First-principles data

[DFT-r2SCAN] cubic W (tungsten) (Pm-3n, cubic), Li diffusion by exchange with a vacancy, on the W sublattice, in a pair with one W vacancy: Q_Bader(Li), lowest-energy state = 0.84 e, magnetic moment of the lithium atom in the minimum-energy configuration = 0 μ_B, defect-induced volume change upon relaxation, lowest-energy state = -7.4 Å3, d_min(Li-W) in the lowest-energy configuration = 2.69 Å
[DFT-r2SCAN] MoN (Pnma), Li migration by the vacancy mechanism, on Mo's site, paired with a vacancy of Mo, axes b < c < a (remark: a structure wasn't relaxed in its final electronic state): Q_Bader(Li), lowest-energy state = 0.88 e, magnetic moment of the lithium atom in the minimum-energy configuration = 0 μ_B, defect-induced volume change upon relaxation, lowest-energy state = -7.1 Å3, d_min(Li-N) in the lowest-energy configuration = 2.12 Å, d_min(Li-Mo) in the lowest-energy configuration = 2.74 Å